Simulation summary

r2SCAN+rVV10 run on tetragonal Bi4Li2K3 [I4/mmm] finished: mass density = 6.13 g/cm^3, E_compound − E_competing phases = 32 meV atom⁻¹, E_coh per atom = 2.27 eV/atom, Fermi-level density of states = 0.29 per eV per atom
r²SCAN run on orthorhombic SnCoSc [Pnma] finished: saturation magnetisation μ_0M_s = 0.00 T, abs((N_↑ − N_↓)/(N_↑ + N_↓)) at EF = 0.0 %, energy of the lowest non-ferromagnetic order relative to the ferromagnetic state = -63.9 meV per magnetic atom
r²SCAN run on K2MgBeF6 [Fm-3m] finished: net spin moment = 0.00 μB per atom
GGA-PBEsol run on delafossite platinum cobalt oxide finished: square-wire resistivity ρ (w = 8 nm, T = 300 K) = 8.4 μΩ·cm